DFT results

When BaCu(TeO3)2 [#15] is calculated with r²SCAN, the net magnetic moment is 0.00 μB/atom.